Simulation summary

With PBEsol on HSE06 geometries, we obtain for C on Al's site next to Zn on Al's site in α-Al2O3 (R-3c) (charge -1, spin 1/2, about C1 symmetry, nucleus: Al with 6 O at 1.75 to 2.12 Å, 3.09 Å from the atom with the most spin) (remark: the isotropic part lacks core polarization) an isotropic ²⁷Al hyperfine coupling a of 23.0 MHz and an axial ²⁷Al hyperfine coupling b (A∥ = a + 2b) of 1.68 MHz.
Calculations on Zn-site La (LaZn) in ordered Mg0.5Zn0.5O (Pmc2_1, #26) (an ordered alloy) with DD-RSH-CAM + a hydrogenic model with r2SCAN's band mass (remark: less sure for a partly filled d or f shell; the host's gap may be too wide; this method missed its lab check) yield a transition level above valence band (+1/0) of 5.65 eV and a transition level below conduction band (+1/0) of 0.08 eV.
With DFT-r2SCAN, we obtain for a Si–F defect pair (SiC–FC) in 4H-carborundum (P6_3mc, #186) (in its lowest form at each charge) (remark: not checked against measurements) a lowest principal value of the elastic dipole (positive if it expands the crystal) (charge +3, Fermi level at the valence band top) of 23.8 eV, a middle principal value of the elastic dipole (positive if it expands the crystal) (charge +3, Fermi level at the valence band top) of 27.2 eV and a highest principal value of the elastic dipole (positive if it expands the crystal) (charge +3, Fermi level at the valence band top) of 38.6 eV.
With DFT-r2SCAN, we obtain for an O atom (bonded to 1 In and 2 Ga; 3.64 Å from the defect) at interstitial H (charge -1; as H on metal; nearest metals Ga at 1.8 Å, In at 1.9 Å, Zn at 3.0 Å, In at 3.4 Å and In at 3.4 Å) in amorphous In-Ga-Zn-O (In:Ga:Zn = 3:1:1) (remark: not checked against measurements; a learned potential made the glass; usually not the lowest form at this charge; without the cell's charged background, about 0.2 eV higher per unit of positive charge; with the core hole its sign may differ) an initial-state O 1s binding-energy shift (relative to its element's mean in the defect-free film) of -0.07 eV and an initial-state O 1s binding-energy shift (relative to the same atom without the defect) of -0.28 eV.
Calculations on an O atom (bonded to 3 Ga; 2.84 Å from the defect) at interstitial H (charge -1; as H on metal; nearest metals Ga at 1.6 Å, Zn at 2.2 Å, Zn at 2.8 Å, Ga at 2.9 Å and Ga at 3.0 Å) in amorphous Ga-Zn oxide (Ga:Zn = 5:1) with DFT-r2SCAN (remark: such values missed their lab check; a learned potential made the glass; usually not the lowest form at this charge) yield a quadrupole coupling C_Q of ¹⁷O of 6.04 MHz and a field-gradient asymmetry η of 0.10.
Calculations on the dissociation of adsorbed cyclo[CH(SiH3)CHCHCHCH] into adsorbed Cp and SiH3 on the Si-terminated HfSi(210) surface (lattice parameters b < c < a) with r2SCAN+rVV10//rev-vdW-DF2 (remark: the same calculation in rev-vdW-DF2 missed its lab check) yield an activation barrier from the adsorbed reactant of 0.45 eV and an energy of the transition state relative to the gas-phase reactant of -1.63 eV.
Calculations on F-site O (OF) in cubic calcium difluoride (net spin 1 μB at charge 0 and 0 μB at charge -1) with DFT-HSE06 yield a mass-weighted displacement ΔQ between the charge states (0/-1) of 3.06 amu^½ Å and a largest displacement of an atom between the charge states (0/-1) of 0.22 Å.
Calculations on an O atom (bonded to 3 In and 1 Zn; 3.70 Å from the defect) at an O vacancy holding one H (charge -1; as H on metal; the missing O was bonded to 4 In; nearest metals In at 1.8 Å, In at 1.9 Å, In at 2.1 Å, In at 2.8 Å and Ga at 3.7 Å) in amorphous In-Ga-Zn-O (In:Ga:Zn = 5:1:3) with DFT-r2SCAN (remark: not checked against measurements; a learned potential made the glass; it may ionize in a larger cell; metals trap two of the electrons, and in HSE06 such forms are almost never as stable as charge +1; without the cell's charged background, about 0.2 eV higher per unit of positive charge; with the core hole its sign may differ) yield an initial-state O 1s binding-energy shift (relative to its element's mean in the defect-free film) of -0.05 eV and an initial-state O 1s binding-energy shift (relative to the same atom without the defect) of -0.06 eV.
Calculations on Cu at a substitutional site (CuGe) in germanium-I (at the measured lattice, charge 0, spin 1/2, about Cs symmetry, nucleus: Ge with 1 Cu at 2.30 Å and 3 Ge at 2.45 Å, 2.3 Å from the atom with the most spin) with r2SCAN on HSE06 geometries (remark: probably depends on the cell's size; sensitive to the k-mesh; rough, as it's sensitive to the k-mesh; the isotropic part lacks core polarization) yield an isotropic ⁷³Ge hyperfine coupling a of 3.31 MHz and an axial ⁷³Ge hyperfine coupling b (A∥ = a + 2b) of 0.15 MHz.
Calculations on an O atom (bonded to 3 Ga; 2.65 Å from the defect) at interstitial H (charge -1; as H on metal; nearest metals Ga at 1.5 Å, Ga at 3.0 Å, Ga at 3.0 Å, Ga at 3.2 Å and Ga at 3.3 Å) in amorphous In-Ga oxide (In:Ga = 1:5) with HSE06 on r2SCAN geometries (remark: such values missed their lab check; a learned potential made the glass; usually not the lowest form at this charge) yield a quadrupole coupling C_Q of ¹⁷O of 5.70 MHz.
Calculations on the 108 O atoms in amorphous In-Ga mixed oxide with a molar In-to-Ga ratio of 2:1 (defect-free, quenched sample 5) with DFT-r2SCAN (remark: not checked against measurements; a learned potential made the glass) yield a mean initial-state O 1s binding-energy shift (of the 24 bonded to 2 In and 1 Ga, relative to the mean of all) of -0.07 eV, a mean initial-state O 1s binding-energy shift (of the 9 bonded to 2 In and 2 Ga, relative to the mean of all) of 0.20 eV, a mean initial-state O 1s binding-energy shift (of the 8 bonded to 3 In, relative to the mean of all) of -0.28 eV, a mean initial-state O 1s binding-energy shift (of the 37 bonded to 3 In and 1 Ga, relative to the mean of all) of 0.12 eV, a mean initial-state O 1s binding-energy shift (of the 15 bonded to 4 In, relative to the mean of all) of -0.06 eV and a mean initial-state O 1s binding-energy shift (of the 13 bonded to 1 In and 2 Ga, relative to the mean of all) of -0.15 eV.
Calculations on diffusion of the Be_In-v_In complex in ZB indium monophosphide (path: the lowest for long-range travel, charge -4) with DFT-HSE06 (remark: the pair may not be bound; the same calculation in r2SCAN missed its lab check) yield a lowest principal value of the saddle's elastic dipole less the ground state's orientation average (positive if it expands the crystal) of -0.2 eV, a middle principal value of the saddle's elastic dipole less the ground state's orientation average (positive if it expands the crystal) of 3.4 eV and a highest principal value of the saddle's elastic dipole less the ground state's orientation average (positive if it expands the crystal) of 8.6 eV.
With HSE06 ΔSCF on r2SCAN geometries, we obtain for a random atom in amorphous In-Ga-Zn-O (In:Ga:Zn = 1:4:1) (defect-free) (remark: not checked against measurements; a learned potential made the glass) a core-level O 1s binding-energy shift (relative to its element's mean in the defect-free film, highest of 64 sites) of 1.12 eV, a scatter (1σ) of the core-level O 1s binding-energy shift (over 64 sites) of 0.44 eV, a core-level O 1s binding-energy shift (relative to its element's mean in the defect-free film, mean over the 12 sites where it's bonded to 2 Ga and 1 Zn) of -0.02 eV, a core-level O 1s binding-energy shift (relative to its element's mean in the defect-free film, mean over the 14 sites where it's bonded to 3 Ga) of 0.07 eV, a core-level O 1s binding-energy shift (relative to its element's mean in the defect-free film, mean over the 3 sites where it's bonded to 3 Ga and 1 Zn) of 0.21 eV and a core-level O 1s binding-energy shift (relative to its element's mean in the defect-free film, mean over the 15 sites where it's bonded to 1 In and 2 Ga) of -0.10 eV.
Calculations on a Si atom (bonded to 4 N at 1.68 to 1.88 Å; 2.4 Å from the defect's centre; 4.4 Å into the amorphous Si3N4 from the interface at the N face (000-1) of Al0.25Ga0.75N) at an N vacancy (charge +3; 5.3 Å into the amorphous Si3N4 from the interface at the N face (000-1) of Al0.25Ga0.75N) in a stack of Si3N4 on the polar faces of Al0.25Ga0.75N with DFT-HSE06 (remark: one small model of the interface; includes a wider rearrangement of the stack; atoms move off their sites) yield an intrinsic-atomic-orbital (IAO) charge of Si (ground state) of 1.45 e.
Calculations on Cl2 on the clean wurtzite ZnO(10-10) surface (coverage 0.75 per nm², reacted: split into 2 × Cl (on Zn), 1 Cl-Cl bond opened) with RPBE-D3//r2SCAN+rVV10 (remark: not checked against measurements; other products may be lower) yield a reactive adsorption energy from the gas (negative if exothermic) of -1.42 eV.
Calculations on a Sc–F defect pair (ScHf–FO) in monoclinic hafnium(IV) oxide (P2_1/c, #14) (charge +1, spin 1/2, on the O site with 3 Hf at a mean 2.08 Å, about C1 symmetry, nucleus: F with 2 Hf at 2.15 to 2.27 Å and 1 Sc at 2.19 Å, part of the defect, 2.78 Å from the atom with the most spin) with r2SCAN on HSE06 geometries (remark: in a test radical the isotropic part was over 25% off the all-electron value) yield an isotropic ¹⁹F hyperfine coupling a of 9.57 MHz and an axial ¹⁹F hyperfine coupling b (A∥ = a + 2b) of 14.2 MHz.
With ωB97M-V//ωB97X-D3(BJ), we obtain for the gas-phase dissociative electron attachment e⁻ + IrCp(CO)(NCMe) → Ir(CO)(NCMe)⁻ (rearranged) + Cp (NCMe: acetonitrile) (remark: not checked against measurements) a thermochemical threshold energy at 0 K of 1.83 eV.
Calculations on a H–Mn defect pair (H_i–Mn_Ga) in wurtzite gallium mononitride (in its lowest form at each charge) with DFT-HSE06 (remark: the pair may not be bound; not checked against measurements) yield a change in formation energy at a hydrostatic volume change of -1.5% (charge +2, Fermi level at the valence band top) of 138 meV, a change in formation energy at a hydrostatic volume change of +1.5% (charge +2, Fermi level at the valence band top) of -136 meV, a change in formation energy at -2% biaxial strain in the (001) plane (charge +2, Fermi level at the valence band top) of 259 meV, a change in formation energy at +2% biaxial strain in the (001) plane (charge +2, Fermi level at the valence band top) of 25 meV, a change in formation energy at -1% strain under uniaxial stress along [100] in the most favourable orientation (charge +2, Fermi level at the valence band top) of 116 meV and a change in formation energy at +1% strain under uniaxial stress along [100] in the most favourable orientation (charge +2, Fermi level at the valence band top) of 28 meV.
Calculations on the band of the symmetric N-H stretch of NH2 bonded to Hf (one mode per cell) at the reacting site before the step N-Hf(NH2)(NMe2)2* + NH3 → N-Hf(NH2)2(NMe2)* + HNMe2 (earlier: Hf(NMe2)4 binds at N-H and loses NMe2 as HNMe2, then NH3 replaces the grafted group's NMe2 with NH2, releasing HNMe2) on β-Si3N4(0001) with NH2 and NH coverages of 6.0 and 6.0 nm⁻² (1.5 nm² cell) with DFT-PBEsol (remark: not checked against measurements; rough, from few k-points) yield an infrared intensity (per cell, summed over both in-plane directions) of 4.8 km/mol.
With r2SCAN ΔSCF, we obtain for an O atom (neighbours Ga at 1.89 Å (which has 4 O), Ga at 1.89 Å (4 O), Zn at 2.09 Å (5 O), Zn at 2.16 Å (4 O)) in amorphous Ga-Zn mixed oxide with a molar Ga-to-Zn ratio of 1:1 (defect-free, quenched sample 5) (remark: not checked against measurements; a learned potential made the glass) a core-level O 1s binding-energy shift (relative to its element's mean in the defect-free film) of 0.45 eV.
Calculations on the reaction Se-Se + H2O → Se-OH + H-Se of one molecule with one Se-Se bond in As2Se3 in the amorphous state (at one 2.36 Å bond picked for a low product, with the attacked Se bonded to 1 Se and 1 As, and the leaving Se to 1 Se and 1 As at an angle of 108° to the bond) with rev-vdW-DF2 on r2SCAN+rVV10 geometries (remark: not checked against measurements; a learned potential made the glass) yield an energy of the molecule beside the bond before it reacts (relative to the free gas and the empty glass) of -0.48 eV.
With r2SCAN+rVV10, we obtain for the etch step (*GeH)(*Si)2Si(OH) + HF(g) + HF(g) → (*Si)2SiF(OH) + *GeH2 + HF(g) (HF breaking the Si-Ge dimer bond, with a second HF as the proton's relay) on OH/H-terminated Si0.5Ge0.5(100) (OH on Si and H on Ge in each dimer, alternating sides of the row) (at the Si that starts bonded to O at 1.66, Si at 2.35, Si at 2.36 and Ge at 2.47 Å, whose 2.47 Å bond breaks, 1.22 nm² cell) (remark: one random arrangement of the alloy) a zero-point correction to the activation barrier (from the adsorbed state) of -0.15 eV, a zero-point correction to the transition-state energy (relative to the separated reactants) of 0.02 eV, a zero-point correction to the co-adsorption energy of both molecules before reaction of 0.16 eV and a zero-point correction to the reaction energy (from the separated reactants to the separated products) of 0.03 eV.
Calculations on the reaction N(surface) + 3/2 F2(g) → 3 F(surface) + 1/2 N2(g) on initially bare NbN(100), after replacing 10.3 N per nm² by 3 F each (0.78 nm² cell) with r2SCAN+rVV10 (remark: not checked against measurements; a rebuilt layer, which a real surface needn't reach; the slab may be too thin) yield a mean reaction energy (from zero up to this coverage) of -10.28 eV.
Calculations on the band of the O-H stretch of weakly hydrogen-bonded OH bonded to Si (2 modes per cell) at the reacting site after the step O-SiMe3* + ZrCl4 → O-ZrCl3* + SiMe3Cl (earlier: SiMe3(NMe2) binds at O-H and loses NMe2 as HNMe2) on α-cristobalite SiO2(101) surface with 4.9 single silanol groups per nm² (1.6 nm² cell) with r2SCAN+rVV10 (remark: such values missed their lab check in r2SCAN+rVV10; the product may have lower forms) yield a harmonic wavenumber (intensity-weighted mean) of 3783 cm-1 and a harmonic wavenumber with D in place of H of 2756 cm-1.